When a configurationally random alloy of MnCoSiGe (Ge fraction 0.75) [Pnma] is calculated with r²SCAN, the average volume per atom is 13 Å^3/atom. We ran r2SCAN+rVV10 on a random alloy of Ge0.95Cd0.05Se [Pnma] and found that its average volume per atom is 24 Å^3/atom. When Au1 O4 V1 [Cc] is calculated with r2SCAN+rVV10, the average volume per atom is 15 Å^3/atom. We ran r²SCAN on Gd8 O8 Sn3 [C2/m] and found that its average volume per atom is 20 Å^3/atom. We ran r2SCAN+rVV10 on a configurationally random alloy of CdSnAsP [I4̄2d] and found that its average volume per atom is 27 Å^3/atom. We ran r2SCAN+rVV10 on a random alloy of Pb0.629Cd0.371Se [Fm-3m] and found that its average volume per atom is 27 Å^3/atom. We ran r²SCAN on a random alloy of Zn0.625Mg0.375TiO3 [R-3] and found that its average volume per atom is 10 Å^3/atom. We ran r2SCAN+rVV10 on a configurationally random alloy of ZnTeS (S fraction 0.889) [F4̄3m] and found that its average volume per atom is 20 Å^3/atom.